Computed values

## NdCrOS₂ (space group C2/m)
DFT-r2SCAN results
density of states effective mass for electrons: 2.5 m_0
effective DOS N_c (T = 300 K): 9.7e+19 cm⁻³
spacing of the two lowest conduction bands in the spin channel of the CBM: 0.45 eV
energy separation to the opposite-spin conduction band minimum: 0.42 eV
m_h*: 0.41 m_0
hole DOS effective mass: 0.44 m_0

## K₃In(AsO₄)₂ (space group C2/m)
DFT-r2SCAN results
density of states effective mass for electrons: 0.48 m_0
effective DOS N_c (T = 300 K): 8.3e+18 cm⁻³
splitting between the lowest and second-lowest conduction bands: 2.12 eV
m_h*: 2.6 m_0
hole DOS effective mass: 3.3 m_0
effective valence band density of states (300 K): 1.5e+20 cm⁻³

## RbTlCuBr₄ (space group P-1)
r2SCAN+rVV10 results
density of states effective mass for electrons: 5.0 m_0
effective DOS N_c (T = 300 K): 2.8e+20 cm⁻³
spacing of the two lowest conduction bands in the spin channel of the CBM: 0.01 eV
m_h*: 3.5 m_0
hole DOS effective mass: 4.3 m_0
effective valence band density of states (300 K): 2.2e+20 cm⁻³

## La₂Mn₂Se₅ (space group Ima2)
r2SCAN+rVV10 results
density of states effective mass for electrons: 1.9 m_0
effective DOS N_c (T = 300 K): 6.6e+19 cm⁻³
spacing of the two lowest conduction bands in the spin channel of the CBM: 0.03 eV
m_h*: 0.52 m_0
hole DOS effective mass: 1.4 m_0
effective valence band density of states (300 K): 4.1e+19 cm⁻³

## Na₂V₃O₇ (space group P-3)
r2SCAN+U results
density of states effective mass for electrons: 4.2 m_0
effective DOS N_c (T = 300 K): 2.1e+20 cm⁻³
spacing of the two lowest conduction bands in the spin channel of the CBM: 0.00 eV
energy separation to the opposite-spin conduction band minimum: 0.35 eV
hole DOS effective mass: 16 m_0
effective valence band density of states (300 K): 1.7e+21 cm⁻³

## CsHgF₆ (space group C2/m)
DFT-r2SCAN results
density of states effective mass for electrons: 8.4 m_0
effective DOS N_c (T = 300 K): 6.1e+20 cm⁻³
spacing of the two lowest conduction bands in the spin channel of the CBM: 0.34 eV
m_h*: 13 m_0
hole DOS effective mass: 13 m_0
effective valence band density of states (300 K): 1.2e+21 cm⁻³

## Cs₂NaPmCl₆ (space group Fm-3m)
r2SCAN+rVV10 results
density of states effective mass for electrons: 3.8 m_0
effective DOS N_c (T = 300 K): 1.9e+20 cm⁻³
splitting between the lowest and second-lowest conduction bands: 0.00 eV
m_h*: 2.5 m_0
hole DOS effective mass: 9.2 m_0
effective valence band density of states (300 K): 7e+20 cm⁻³

## ZnScMo₃O₈ (space group Cc)
r2SCAN+U results
density of states effective mass for electrons: 7.0 m_0
effective DOS N_c (T = 300 K): 4.6e+20 cm⁻³
spacing of the two lowest conduction bands in the spin channel of the CBM: 0.00 eV
m_h*: 6.5 m_0
hole DOS effective mass: 11 m_0
effective valence band density of states (300 K): 8.9e+20 cm⁻³

## MnScF₅ (space group C2/c)
r2SCAN+U results
density of states effective mass for electrons: 3.1 m_0
effective DOS N_c (T = 300 K): 1.4e+20 cm⁻³
spacing of the two lowest conduction bands in the spin channel of the CBM: 0.08 eV
hole DOS effective mass: 34 m_0
effective valence band density of states (300 K): 4.9e+21 cm⁻³
energy offset ΔE to the next same-spin valence band: 0.84 eV

## RbK₅Bi₂ (space group P3m1)
r2SCAN+rVV10 results
density of states effective mass for electrons: 0.11 m_0
effective DOS N_c (T = 300 K): 9.5e+17 cm⁻³
splitting between the lowest and second-lowest conduction bands: 1.93 eV
m_h*: 5.0 m_0
hole DOS effective mass: 12 m_0
effective valence band density of states (300 K): 1.1e+21 cm⁻³

## SmErCr₂O₈ (space group F222)
r2SCAN+U results
density of states effective mass for electrons: 5.5 m_0
effective DOS N_c (T = 300 K): 3.3e+20 cm⁻³
spacing of the two lowest conduction bands in the spin channel of the CBM: 0.21 eV
energy separation to the opposite-spin conduction band minimum: 0.65 eV
m_h*: 5.7 m_0
hole DOS effective mass: 5.8 m_0

## Lu₂GeI₂ (space group R-3m)
r2SCAN+rVV10 results
density of states effective mass for electrons: 1.8 m_0
effective DOS N_c (T = 300 K): 6.2e+19 cm⁻³
splitting between the lowest and second-lowest conduction bands: 2.44 eV
m_h*: 0.76 m_0
hole DOS effective mass: 1.7 m_0
effective valence band density of states (300 K): 5.7e+19 cm⁻³

## MgZnTe₂ (space group Cm)
r2SCAN+rVV10 results
density of states effective mass for electrons: 0.19 m_0
effective DOS N_c (T = 300 K): 2e+18 cm⁻³
splitting between the lowest and second-lowest conduction bands: 0.13 eV
m_h*: 1.0 m_0
hole DOS effective mass: 1.3 m_0
effective valence band density of states (300 K): 3.7e+19 cm⁻³

## EuHfSi₂O₇ (space group C2)
DFT-r2SCAN results
density of states effective mass for electrons: 0.31 m_0
effective DOS N_c (T = 300 K): 4.4e+18 cm⁻³
spacing of the two lowest conduction bands in the spin channel of the CBM: 0.41 eV
energy separation to the opposite-spin conduction band minimum: 0.19 eV
hole DOS effective mass: 42 m_0
effective valence band density of states (300 K): 6.9e+21 cm⁻³

## LiSr₃AuO₆ (space group R-3c)
DFT-r2SCAN results
density of states effective mass for electrons: 7.5 m_0
effective DOS N_c (T = 300 K): 5.2e+20 cm⁻³
splitting between the lowest and second-lowest conduction bands: 0.00 eV
m_h*: 3.1 m_0
hole DOS effective mass: 5.9 m_0
effective valence band density of states (300 K): 3.6e+20 cm⁻³

## Cs₂TlSn₂Br₇ (space group I4/mmm)
r2SCAN+rVV10 results
density of states effective mass for electrons: 0.84 m_0
effective DOS N_c (T = 300 K): 1.9e+19 cm⁻³
splitting between the lowest and second-lowest conduction bands: 0.00 eV
m_h*: 0.18 m_0
hole DOS effective mass: 0.49 m_0
effective valence band density of states (300 K): 8.5e+18 cm⁻³

## NaPbB₅O₉ (space group P2₁/c)
DFT-r2SCAN results
density of states effective mass for electrons: 2.8 m_0
effective DOS N_c (T = 300 K): 1.2e+20 cm⁻³
splitting between the lowest and second-lowest conduction bands: 0.21 eV
m_h*: 8.9 m_0
hole DOS effective mass: 10 m_0
effective valence band density of states (300 K): 8.1e+20 cm⁻³

## FrAcPo2 (space group R-3m)
r2SCAN+rVV10 results
density of states effective mass for electrons: 1.2 m_0
effective DOS N_c (T = 300 K): 3.3e+19 cm⁻³
splitting between the lowest and second-lowest conduction bands: 1.72 eV
m_h*: 0.78 m_0
hole DOS effective mass: 1.5 m_0
effective valence band density of states (300 K): 4.4e+19 cm⁻³

## Cs₃NaNp₃S₈ (space group R-3m)
r2SCAN+rVV10 results
density of states effective mass for electrons: 5.7 m_0
effective DOS N_c (T = 300 K): 3.4e+20 cm⁻³
spacing of the two lowest conduction bands in the spin channel of the CBM: 0.00 eV
energy separation to the opposite-spin conduction band minimum: 0.12 eV
m_h*: 4.3 m_0
hole DOS effective mass: 3.7 m_0

## Li2PbMg3O6 (space group C2/m)
DFT-r2SCAN results
density of states effective mass for electrons: 0.42 m_0
effective DOS N_c (T = 300 K): 6.8e+18 cm⁻³
splitting between the lowest and second-lowest conduction bands: 4.96 eV
m_h*: 2.4 m_0
hole DOS effective mass: 5.1 m_0
effective valence band density of states (300 K): 2.9e+20 cm⁻³

## Na2PdCl6 (space group P21/c)
DFT-r2SCAN results
density of states effective mass for electrons: 4.3 m_0
effective DOS N_c (T = 300 K): 2.2e+20 cm⁻³
splitting between the lowest and second-lowest conduction bands: 0.00 eV
m_h*: 7.9 m_0
hole DOS effective mass: 8.5 m_0
effective valence band density of states (300 K): 6.2e+20 cm⁻³

## Tl₃PbNi₂F₉ (space group P-3m1)
r2SCAN+U results
density of states effective mass for electrons: 1.3 m_0
effective DOS N_c (T = 300 K): 3.6e+19 cm⁻³
spacing of the two lowest conduction bands in the spin channel of the CBM: 0.32 eV
m_h*: 4.6 m_0
hole DOS effective mass: 6.0 m_0
effective valence band density of states (300 K): 3.7e+20 cm⁻³

## Li₂TlYBr₆ (space group R3)
r2SCAN+rVV10 results
density of states effective mass for electrons: 15 m_0
effective DOS N_c (T = 300 K): 1.5e+21 cm⁻³
splitting between the lowest and second-lowest conduction bands: 0.00 eV
m_h*: 3.3 m_0
hole DOS effective mass: 7.1 m_0
effective valence band density of states (300 K): 4.8e+20 cm⁻³

## BaDy₂CoO₅ (space group Immm)
r2SCAN+U results
density of states effective mass for electrons: 0.77 m_0
effective DOS N_c (T = 300 K): 1.7e+19 cm⁻³
spacing of the two lowest conduction bands in the spin channel of the CBM: 0.61 eV
m_h*: 4.9 m_0
hole DOS effective mass: 7.9 m_0
effective valence band density of states (300 K): 5.5e+20 cm⁻³

## Sr₅CaO₆ (space group C2/m)
DFT-r2SCAN results
density of states effective mass for electrons: 1.1 m_0
effective DOS N_c (T = 300 K): 3e+19 cm⁻³
splitting between the lowest and second-lowest conduction bands: 0.91 eV
m_h*: 1.5 m_0
hole DOS effective mass: 4.3 m_0
effective valence band density of states (300 K): 2.2e+20 cm⁻³

## C₁₉H₁₇ClO (space group P2₁)
r2SCAN+rVV10 results
density of states effective mass for electrons: 14 m_0
effective DOS N_c (T = 300 K): 1.3e+21 cm⁻³
splitting between the lowest and second-lowest conduction bands: 0.00 eV
m_h*: 29 m_0
hole DOS effective mass: 11 m_0
effective valence band density of states (300 K): 8.9e+20 cm⁻³

## CsRb₂SiF₇ (space group P4/mbm)
DFT-r2SCAN results
density of states effective mass for electrons: 0.48 m_0
effective DOS N_c (T = 300 K): 8.4e+18 cm⁻³
splitting between the lowest and second-lowest conduction bands: 1.37 eV
m_h*: 2.1 m_0
hole DOS effective mass: 11 m_0
effective valence band density of states (300 K): 8.7e+20 cm⁻³

## SrSn₂F₆ (space group C2/c)
DFT-r2SCAN results
density of states effective mass for electrons: 2.6 m_0
effective DOS N_c (T = 300 K): 1e+20 cm⁻³
splitting between the lowest and second-lowest conduction bands: 0.09 eV
m_h*: 2.9 m_0
hole DOS effective mass: 5.4 m_0
effective valence band density of states (300 K): 3.2e+20 cm⁻³

## Bi2O3 (space group P-421c)
DFT-r2SCAN results
density of states effective mass for electrons: 0.36 m_0
effective DOS N_c (T = 300 K): 5.3e+18 cm⁻³
splitting between the lowest and second-lowest conduction bands: 0.45 eV
m_h*: 4.3 m_0
hole DOS effective mass: 8.3 m_0
effective valence band density of states (300 K): 5.9e+20 cm⁻³

## SrNi₂(PO₄)₂·2H₂O (space group C2/m)
r2SCAN+U results
density of states effective mass for electrons: 18 m_0
effective DOS N_c (T = 300 K): 2e+21 cm⁻³
spacing of the two lowest conduction bands in the spin channel of the CBM: 0.00 eV
m_h*: 4.5 m_0
hole DOS effective mass: 4.0 m_0
effective valence band density of states (300 K): 2e+20 cm⁻³

## BaZnS2 (space group Pnma)
r2SCAN+rVV10 results
density of states effective mass for electrons: 0.72 m_0
effective DOS N_c (T = 300 K): 1.5e+19 cm⁻³
splitting between the lowest and second-lowest conduction bands: 0.23 eV
m_h*: 2.7 m_0
hole DOS effective mass: 6.7 m_0
effective valence band density of states (300 K): 4.4e+20 cm⁻³

## strontium perrhenate (space group P-3m1)
r2SCAN+rVV10 results
density of states effective mass for electrons: 3.0 m_0
effective DOS N_c (T = 300 K): 1.3e+20 cm⁻³
splitting between the lowest and second-lowest conduction bands: 0.00 eV
m_h*: 6.7 m_0
hole DOS effective mass: 18 m_0
effective valence band density of states (300 K): 1.9e+21 cm⁻³